- hafnium silicate (I4$_{1}$/amd, No. 141), B replacing Si paired with Y replacing Hf, in its lowest form at each charge: HSE06 (remark: the supercell may bias an open shell's anisotropy; a charge isn't stable at this strain; not checked against measurements) change in defect formation energy at +1.5% volumetric strain under hydrostatic deformation, charge state -1, Fermi level at the VBM -66 meV, E$_{form}$(ε$_{biax}$ = +2%) − E$_{form}$(ε$_{biax}$ = 0), (001) plane, q = -1, E$_{F}$ = E$_{V}$ -143 meV, ΔE$_{form}$ (+1% strain, uniaxial stress ∥ [100], q = -1, E$_{F}$ at VBM, most stable orientation) -38 meV